FeCrVO7 in C2/m, no. 12 by r²SCAN+U → relative volume change on filling with lithium -4.9 %, average Li intercalation voltage 3.66 V, average binding energy of interstitial Li 3.66 eV/atom, lithium uptake in atoms per formula unit 1, decomposition energy after filling with lithium (negative if stable) 52 meV per atom
InBr2 in I41/a, no. 88 by r²SCAN+rVV10 → average volume per atom 34.4 Å³ per atom